First-principles data

Within GGA-PBEsol, Al substituting for Cd in CdHg2SeTe2 (space group I-4m2) (1 in 5) (remark: doubtful) is found to have a substitution energy of 0.12 eV.
A (100) film of CaNi2Ga2 (about 8 Å thick, with Sr for the outermost Ca) was studied in GGA-PBEsol, where its mean NN distance equals 2.449 angstrom, its thickness excluding van der Waals radii equals 6.476 angstrom and its distance from a substituted site to the nearest host atom in the film equals 3.107 angstrom.
Within GGA-PBEsol, RuPt (space group R-3m) is found to have an electronic density of states near the Fermi level (within about 0.2 eV) of 1.381 states/eV per atom and a mean Fermi velocity ⟨v_F⟩ of 4.391 10⁵ m/s.
Within PET-MAD-S 1.6 (machine-learned potential), a neutral Rh antisite on the Pd site (Rh_{Pd}) in In2Pd2RhSnY3 (space group Cm) (27-atom supercell, elemental reference states) is found to have a formation energy E_f of 0.18 eV.
Al3Ge3Ru4 (space group Cmmm) was studied in PET-OMat-S (machine-learned potential), where its volume equals 14.2 Å³ per atom.
A (11-20)-oriented surface of Mg3Pd (space group P6_3/mmc) (d_slab = 4.6 Å) was studied in LDA (remark: doubtful: it includes the strain energy of another functional's geometry), where its surface energy equals 0.87 J m-2.
Within PET-MAD-S 1.6 (machine-learned potential), Si on the P site (Si_{P}) (site 3 of 3) in Al2Ga6N5P3 (space group Cm) (1 in every 6 substituted) is found to have a substitution energy of 2.28 eV.
AsNOSi2 (space group P2_1) was studied in TM (remark: doubtful: it includes the strain energy of another functional's geometry), where its E_f equals -1.06 eV per atom.
Within evGW@r²SCAN, S on the O site (S_{O}) (4-fold site) in CuMgO4V (space group Cmcm) (1 in every 16 substituted) is found to have a calculated maximum bandgap in the neighbourhood of the Fermi energy of 3.217 eV and a calculated HOMO-LUMO energy gap ΔE_HL of 3.217 eV.
Within HSE06, Zr on the In site (Zr_{In}) in A15 InNb3 (1 in every 8 substituted) (remark: doubtful) is found to have a substitution energy of -0.13 eV.
CaLa2O6Zr (space group P2_1/c) was studied in optB88-vdW, where its calculated maximum bandgap in the neighbourhood of the Fermi energy equals 4.276 eV and its calculated HOMO-LUMO energy gap ΔE_HL equals 4.276 eV.
ScY2Zn (space group P4mm) was studied in r²SCAN, where its electronic density of states near the Fermi level (within about 0.2 eV) equals 1.114 states/eV per atom and its mean Fermi velocity ⟨v_F⟩ equals 2.144 10⁵ m/s.
Within LDA, a (100)-oriented surface of CuF3Tl (space group I4/mcm) (d_slab = 11.9 Å) is found to have an electronic density of states near the Fermi level (within about 0.2 eV) of 0.253 states/eV per atom.
Au on the Rh site (Au_{Rh}) (next to 5 Rh and 7 Ru) in Rh7Ru5 (space group P2/m) (1 in every 14 substituted) was studied in GGA-PBEsol, where its electronic density of states near the Fermi level (within about 0.4 eV) equals 1.068 states/eV per atom.
Fe2Ge3La2Si (space group Pm) was studied in HISS, where its electronic density of states near the Fermi level (within about 0.4 eV) equals 0.341 states/eV per atom.
Within GGA-PBEsol, a (110)-oriented surface of MoRu3V2 (space group P4/mmm) (d_slab = 8.2 Å) is found to have a workfunction of 4.70 eV.
Within GGA-PBEsol, AlBe2GaN6Si2 (space group P1) is found to have a direction-averaged optical dielectric constant of 4.799 and a long-wavelength index of refraction (isotropic average) of 2.191.
AlCuV (space group P4/nmm) was studied in PET-OMAD-S (machine-learned potential), where its E_f equals -0.19 eV per atom.
Mg on the In site (Mg_{In}) (site 2 of 2) in In3Sc12Zn (space group P4/mmm) (1 in every 6 substituted) was studied in HSE06 (remark: doubtful: it includes the strain energy of another functional's geometry), where its substitution energy equals 1.40 eV.
Ni on the Ag site (Ni_{Ag}) (site 2 of 2) in Ag3PSe4 (space group Pmn2_1) (1 in every 12 substituted) was studied in r²SCAN, where its a equals 7.967 angstrom, its b lattice parameter equals 7.236 angstrom, its unit-cell parameter c equals 6.631 angstrom, its average distance from the impurity site to the 6 nearest atoms equals 2.719 angstrom and its ΔV/V (per-atom volumes) equals -2.029 %.
Nb2Pd9Zn (space group P4/mmm) was studied in optPBE-vdW (remark: doubtful: the average over energy may be far from the value at the Fermi level itself, and can even change the other way), where its electronic density of states near the Fermi level (within about 0.4 eV) equals 0.617 states/eV per atom.
Within r²SCAN+D3(BJ), a neutral Ga vacancy defect (Vac_{Ga}) (site 6 of 7) in AlGa7Se4Te4 (space group P3m1) (48-atom supercell) is found to have an average outward breathing displacement of the defect's nearest neighbours of -0.649 angstrom and a largest host-atom relaxation distance of 2.238 angstrom.
A neutral In antisite on the Pd site (In_{Pd}) (site 1 of 2) in CaIn6Pd6 (space group C2/m) (26-atom supercell) was studied in HSE06, where its electronic density of states near the Fermi level (within about 0.4 eV) equals 0.354 states/eV per atom.
GaO5SrW (space group C2/c) was studied in GGA-PBEsol, where its bulk modulus K equals 110 GPa.
Within vdW-DF3-opt2, a free-standing 2D crystal of HfS6Zr2 (space group R-3) (1-layer) is found to have a CBM depth below vacuum of 5.41 eV.
AuCo2Zr2 (space group P4/mbm) was studied in HSE06, where its calculated energy gap equals 0.00 eV.
A (10-10)-oriented surface of Ge2Ni3SiTi3 (space group P-62m) (d_slab = 5.3 Å) was studied in HSE06 (remark: doubtful: it includes the strain energy of another functional's geometry), where its surface energy equals 2.49 J m-2.
A neutral Pt antisite on the Fe site (Pt_{Fe}) (next to 8 Co) in Co7Fe5Pt2 (space group C2/m) (28-atom supercell) was studied in GGA-PBEsol (remark: doubtful: it relaxed to a cell whose proportions differ from the given one's by over 8%), where its electronic density of states near the Fermi level (within about 0.4 eV) equals 0.974 states/eV per atom, its electron spin polarization in an energy window around E_F equals -53.55 %, its net spin magnetisation per cell equals 49.56 μ_B and its largest on-site spin moment equals 2.773 μ_B.
A (010)-oriented surface of Au3Mg2SnSr3 (space group Amm2) (d_slab = 6.7 Å) was studied in HSE06, where its calculated energy gap equals 0.00 eV.
A (100)-cut slab of PdSc2Si2 (thickness ≈ 13 Å, indices referred to the ordered cell) was studied in HSE06, where its workfunction equals 3.68 eV.
Within r²SCAN, a neutral Sn interstitial in ZnSn2 (space group Fm-3m) (24-atom cell) (remark: doubtful) is found to have an electronic density of states near the Fermi level (within about 0.4 eV) of 0.449 states/eV per atom.
Within HSE06, a (11-20)-cut slab of RuB (ruthenium monoboride) (around 7 Å in thickness) is found to have an electronic density of states near the Fermi level (within about 0.2 eV) of 0.249 states/eV per atom.